Computed values

Q: What does AM05 give for intermetallic AgNi2Cu3 (space group P6/mmm)?
A: The cell volume per atom is 13 Å^3/atom.

Task: estimate the PET-OMat-S+D3(BJ) (machine-learned potential) result for Mg2CdZnS4 (magnesium cadmium zinc sulfide) (space group P-4m2).
Answer: cell volume per atom 22 Å^3/atom

Task: estimate the mBJ result for intermetallic LiNbRhGa (space group F-43m).
Answer: harmonic mean of the directional hole effective masses 0.257 mₑ

Task: estimate the DFT (r2SCAN) result for In2SbGaAlAs5 (space group Cm) (remark: without LO-TO splitting).
Answer: ω_max(Γ) 349 cm^-1

Q: What does DFT-PBEsol give for Ag6AsPS8 (space group Pm) (-2.4% uniaxial strain along [100], other dimensions held)?
A: The lowest optical phonon frequency at Γ (imaginary shown as negative) is 21.63 cm^-1.

Task: estimate the DFT (r2SCAN) result for Ba2Nb2O7 (barium niobium oxide) (space group C2/m).
Answer: ⟨d⟩ from the Ba site to its 6 NNs 2.679 Å

Q: What does LAK give for Ac4Se3SCl4 (space group P-43m) (remark: doubtful: it includes the strain energy of another functional's geometry)?
A: The enthalpy of mixing ΔH_mix from the F-43m end members AcSCl and AcSeCl is 2.481 meV per atom.

Q: What does hybrid DFT (HSE06) give for Hf2GeN (space group P6_3/mmc) (+2.4% biaxial strain parallel to (0001))?
A: The density of states N(E) averaged over approximately EF ± 0.2 eV is 0.351 states/eV per atom and the mean in-plane stress σ∥ (positive = tensile) is 5.640 GPa.

Q: What does DFT (r2SCAN) give for BaPdSi3 (barium palladium silicide) (space group I4mm)?
A: The enthalpy of formation is -0.5 eV per atom.

Task: estimate the MS-PBEl result for Ga4Sb3P (space group P-43m).
Answer: enthalpy of formation -0.2 eV per atom

Q: What does r²SCAN+SOC give for intermetallic ScHfAu4 (space group P4/mmm)?
A: The cell volume per atom is 18 Å^3/atom.

Q: What does hybrid DFT (HSE06) give for ZrTaAs2 (zirconium tantalum arsenide) (space group P-6m2)?
A: The enthalpy of formation is -0.8 eV per atom.

Task: estimate the DFT (r2SCAN) result for Ga2AlP2As (space group Imm2).
Answer: lowest optical phonon frequency at Γ (imaginary shown as negative) 103.8 cm^-1, average lattice thermal conductivity at 300 K 42.97 W m⁻¹ K⁻¹ and κl,avg (300 K, no isotope scattering) 44.02 W m⁻¹ K⁻¹

Task: estimate the DFT (r2SCAN) result for intermetallic La2Ag5PtAl4 (space group Cmmm).
Answer: D_calc 7.763 g cm⁻³, mean NN distance 2.741 Å, lattice parameter a 5.873 Å, lattice constant b 9.741 Å, cell length c 8.376 Å and average distance d_avg from Ag to the 8 nearest atoms 2.789 Å

Q: What does MACE-MPA-0 (machine-learned potential) give for intermetallic LuY3Ag2 (space group P4/mmm)?
A: The lowest optical phonon frequency at Γ (imaginary shown as negative) is 55.77 cm^-1.

Q: What does AM05 give for intermetallic Ti2Zn (space group P6_3/mmc) (same cell size and shape as Ti2Al)?
A: The net spin moment is 0.0 Bohr magnetons per atom.